Simulation summary

| Formula | Space group | Theory | Net moment [μB per atom] |
|---|---|---|---|
| Ba2Sr6Pd | Fm-3m | r²SCAN | 0.08 |
| V₃BrCl₇ | Cm | r2SCAN+U+rVV10 | 0.64 |